| Compound | Symmetry | System | Theory | Result |
|---|---|---|---|---|
| GaSc<sub>2</sub>As | Cmcm | - | DFT (r2SCAN) | r2SCAN square-wire resistivity ρ (w = 8 nm, T = 300 K, any SOC correction included) 42.4 uOhm cm; Drude momentum relaxation time of electrons at 300 K in r2SCAN, with any spin-orbit coupling correction included 17.3 fs; Ziman resistivity ρ<sub>e</sub>-ph at T = 77 K (r²SCAN plus SOC correction, if any) 4.50 uOhm cm; r²SCAN intraband plasma frequency with spin-orbit coupling correction, if any 2.85 eV; phonon-limited (1/ρ)(dρ/dT) at T = 300 K 0.373 % per K; resistivity along the most resistive direction divided by that along the least resistive (r²SCAN, any spin-orbit correction included) 4.49 |
| ScNb2C3 | P-3m1 | spin-orbit: if heavy | DFT (r2SCAN) | r2SCAN square-wire resistivity ρ (w = 8 nm, T = 300 K, any SOC correction included) 45.5 uOhm cm |